Simulation summary

crystal & symmetry & system & method & remark & result \\
\hline
α-Al2O3(0001) (hydroxylated, bridging OH: 15.3 nm⁻²) & - & band of the O-C stretch of CH3 bonded to O (mixed with the rock of CH3 bonded to O; the higher in wavenumber of 2 such; one mode per cell) at the reacting site after the step O-H* + Hf(OMe)4 → O-Hf(OMe)3* + MeOH, 1.4 nm² supercell & GGA-PBEsol & not checked against measurements; the product may have lower forms; rough, from few k-points & total in-plane IR intensity per cell (both components added) 300 km/mol \\
the reaction Ni(CH3N(CH2)CH2CH2N(CH3)CH3)Cl2* → NiCl2* + CH3N(CH2)CH2CH2N(CH3)CH3* on Al/Ni-terminated NiAl(110) & - & - & RPBE//rev-vdW-DF2 & this method puts whole depositions too far uphill & energy of reaction with all species adsorbed separately -0.36 eV \\
fluorine-terminated silicon (100) in the 2×1 reconstruction (one F at each end of every dimer) & - & recoil ejection of SiF from the surface, kick 25° from the outward normal at a random open azimuth to the group SiF as a whole, which has 3 Si-Si bonds to the surface and whose Si lies 1.51 Å below the highest atom, 1.18 nm² cell at 0 K, one trajectory after a recoil of 8.762 eV & r2SCAN molecular dynamics & - & magnetic moment summed over the atomic spheres of the SiF at 10.4 fs 0.00 Bohr magnetons; magnetic moment summed over the atomic spheres of the SiF at 20.09 fs 0.00 Bohr magnetons; magnetic moment summed over the atomic spheres of the SiF at 33.67 fs 0.00 Bohr magnetons; magnetic moment summed over the atomic spheres of the SiF at 52.88 fs 0.00 Bohr magnetons; magnetic moment summed over the atomic spheres of the SiF at 70.94 fs 0.00 Bohr magnetons; magnetic moment summed over the atomic spheres of the SiF at 95.08 fs 0.00 Bohr magnetons \\
an O vacancy in amorphous In-Ga-Zn oxide (In:Ga:Zn = 4:1:1) & - & mean over sites & DD-PBE0 & a learned potential made the glass; may be too deep; leaves out levels buried in the valence band, so may be too shallow; some of its traps are shallow in r2SCAN, and may ionise in a larger cell & filled KS defect level vs. CBM, q = 0 -1.68 eV \\
gas-phase dissociation BCl3(NMe3)⁻ (in loosely held pieces) → BCl2(NMe3) + Cl⁻ & - & - & ωB97M-V//ωB97X-D3(BJ) & not checked against measurements; the ion is at best metastable; a dipole-bound anion wouldn't show in this basis & energy of dissociation at 0 K 0.78 eV \\
vacant Si site near the interface between a pseudomorphic Si0.75Ge0.25 layer and its Si(001) substrate & - & 4.8 Å into the Si0.75Ge0.25 from interface 1, at a site bonded to 4 Si, Fermi level at the VBM of Si0.75Ge0.25, against Si & HSE & one site in one model; a nearby site is lower; a lower state of another sort isn't counted; includes a wider rearrangement of the stack; not checked against measurements & defect formation energy E_f for q = -1 4.21 eV \\
Os2Al3 & I4/mmm & interstitial Os, in an open site, not as a dumbbell, lowest such form found & PBEsol + dilute-defect thermodynamics & not checked against measurements; uses lower magnetic states in which it wasn't relaxed & E_f^eff (300 °C, stoichiometric) 6.88 eV; apparent defect formation energy at 300 °C, 0.2 at.% excess Al 7.69 eV; apparent defect formation energy at 300 °C, 0.2 at.% excess Os 6.06 eV \\
1T-hafnium disulfide & P-3m1, #164 & interstitial B, chemical potentials referenced to the elemental phases & r2SCAN+rVV10 with HSE06 band edges & a lower state may be missing; the guest may have taken a host atom's site; not converged with the cell's size; not checked against measurements & E_form (EF at midgap) 1.16 eV; energetically most favorable charge state, Fermi level halfway between VBM and CBM 3 e \\
rutile titanium dioxide & P42/mnm, #136 & Cu dopant on a Ti site & r²SCAN & - & Bader charge on Cu for defect charge state q = -1 1.54 e; Bader charge on Cu for defect charge state q = -2 1.33 e; Bader charge on Cu for defect charge state q = -3 1.07 e \\
amorphous-phase InGaZnO4 & - & Ga atom (bonded to 4 O; 2.27 Å from the defect) at interstitial H (charge +1; as a hydroxyl; nearest metals Ga at 2.3 Å, Ga at 2.4 Å, Zn at 2.6 Å, Zn at 2.6 Å and Ga at 2.9 Å) & LAK on r2SCAN geometries & such values missed their lab check; a learned potential made the glass & ⁷¹Ga quadrupolar coupling constant C_Q -11.3 MHz \\
(10-11)-oriented, silicon-terminated hexagonal MoSi2 with an atomic iodine overlayer & - & 1.07 nm² surface supercell & r2SCAN+rVV10//rev-vdW-DF2 & not checked against measurements; the surface itself rearranges & average formation energy per adsorbate at a coverage of 7.5 nm⁻², relative to gas-phase I2 -1.22 eV; average formation energy per adsorbate at a coverage of 8.4 nm⁻², relative to gas-phase I2 -1.12 eV \\
2H-tungsten diselenide & P63/mmc, #194 & Ru dopant on a W site & r2SCAN+rVV10 with HSE06 band edges & - & ZPL position for electron capture by a center of charge +1 0.90 eV; E_rel (e⁻ capture at q = +1) 0.15 eV; ⟨ħω⟩ (e⁻ capture, initial q = +1) 18 meV; lower bound on the Huang–Rhys factor S for electron capture in charge state +1 8.2; classical activation energy for non-radiative electron capture by a centre of charge +1 0.99 eV; luminescence band width at room temperature for capture of an electron by the defect with charge +1 0.21 eV \\
AlN (aluminum nitride) & P63mc, #186 & 90° Shockley partial on (0001), slip vector 1/3⟨1-100⟩, slip plane (0001), line sense along ⟨11-20⟩, minimum-energy core found, arrayed dipoles with a core-to-core spacing of 14 Å & dielectric-dependent r2SCAN hybrid on r2SCAN geometries & the same calculation in HSE06 missed its lab check & E_HOMO − E_VBM(bulk) over both dislocation cores, with bulk Eg = 6.64 eV 1.58 eV; lowest unoccupied level relative to the bulk VBM (over both cores, bulk band gap 6.64 eV) 4.53 eV \\
HfCl4 on monoclinic HfO2(001) after fluorination to 7.6 bridging F per square nanometre & - & coverage 0.95 × 10¹⁴ cm⁻², molecular state & r2SCAN+rVV10 & not checked against measurements; one of several forms of this termination; the surface is metastable, as it has a lower form & energy of adsorption, negative when adsorption is favorable -2.53 eV \\
(0001) surface of β-Si3N4 covered by 6.0 NH2 and 6.0 NH per nm² & - & reaction N-SiH(NMe2)2* + NH3 → N-SiH(NH2)(NMe2)* + HNMe2 (co-reactant's ligand exchange; following N-H* + SiH(NMe2)3 → N-SiH(NMe2)2* + HNMe2; the grafted Si is bonded to one NH of the surface), surface cell area 1.50 nm² & rev-vdW-DF2//r2SCAN+rVV10 & r2SCAN+rVV10 missed its lab check on barriers & activation energy from the adsorbed state 1.61 eV; ΔETS with reactants at infinite separation as reference 1.25 eV; barrier for the back reaction of the adsorbed products 1.42 eV \\
reaction in water of the OH⁻ anion with the silicon nitride model compound Si(NH2)2F-N(SiH3)2 to break the Si–N bond & - & 3 extra explicit H2O, [etchant] = 1 M, associative pathway & LC-ωPBE-D3(BJ)/SMD//B3LYP-D4 & this method missed its lab check; probably overstates the barrier, as another protonated group would leave first; ωB97M-V's Si-N barriers are far below those from measured etch rates & overall free-energy barrier ΔG‡ (25 °C, largest climb from the reactants or any earlier minimum, even an off-pathway one) 59.3 kJ mol⁻¹; log10 of the Eyring rate constant per bond (s⁻¹) at 25 °C and 1 M etchant 2.4 \\